Computed values

According to GGA-PBE, Cl substituting for N (site 2 of 2) in Ti4CN3 (Pmmm) (16.7% Cl) has a near-Fermi-level density of states (DOS, window half-width ≈ 0.4 eV) of 0.451 states/eV per atom.

According to WC, Ti₅Ge₃ (P6₃/mcm) has a near-Fermi-level density of states (DOS, window half-width ≈ 0.4 eV) of 0.722 states/eV per atom.

According to PBE+D3, the (010) surface plane of GeSiO₄ (Cmmm) (6.1 Å thick) has an ionization energy of 7.92 eV.

At the GGA-PBE level, the (100) surface of tetragonal ZrOS (P4/nmm) (9.0 Å film) shows an ionization energy of 5.95 eV.

According to GGA-PBE, Zn₂MgO₃ (P3m1) (+0.75% biaxial epitaxial strain on (0001), i.e. {111} referred to the cubic parent cell) has a lattice constant a of 3.295 angstrom and a c lattice constant of 7.934 angstrom.

According to HSE06@PBE, a 2D slab of epsilon-gallium(II) selenide (N = 4 layers) has a calculated smallest direct gap of 1.825 eV. In experiments on bulk GaSe (ε, P-6m2), the smallest direct gap is 2.03 eV (single crystal, 300 K, from excitonic lineshape fit to absorption edge, E perpendicular to c, optical absorption).

According to PET-MAD-S 1.6 (machine-learned potential), AlScGa₂In₄N₈ (C2) has a bulk modulus B of 154 GPa.

According to r2SCAN meta-GGA, a neutral Sn vacancy (site 1 of 2) in MgZnSn2O6 (R3) (40-atom cell) has a total magnetic moment per cell of 4 Bohr magnetons and a highest spin moment of any atom of 0.641 Bohr magnetons.

At the GGA-PBE level, the (111) surface of Pd (Fm-3m) (9.1 Å film) shows a near-Fermi-level density of states (DOS, window half-width ≈ 0.2 eV) of 2.314 states/eV per atom.

At the WC level, a sheet of GaTe shows a calculated maximum gap around the Fermi energy of 1.634 eV and a calculated highest occupied to lowest unoccupied eigenvalue gap of 1.634 eV.

At the GGA-PBE level, the (010) surface of ZrPtGe2 (Pmn21) (12.5 Å film) shows a surface energy σ of 1.09 J m⁻².

According to GGA-PBEsol, the (10-11) surface plane of alpha-gallium(III) oxide (6.2 Å thick) has an EA of 5.10 eV. Experiment gives Ga2O3 (C2/m) an electron affinity of 4 eV.

At the GGA-PBEsol level, an yttrium atom occupying a strontium lattice site in tetragonal strontium hafnate (site fraction 1/6) shows a substitution energy of 1.67 eV.

At the SevenNet-0 (machine-learned potential) level, ZnNa₂GeO₄ (C222₁) (remark: without LO-TO splitting) shows a highest optical phonon frequency at Γ of 736 cm-1.

At the GGA-PBE level, InNiZr₂Zn (Cmmm) shows an enthalpy of formation of -0.41 eV per atom.

At the PBE+D3(BJ) level, Sn substituting for Nb in NbW3Te8 (Pm) (1 in 4) shows a near-Fermi-level density of states (DOS, window half-width ≈ 0.4 eV) of 0.374 states/eV per atom.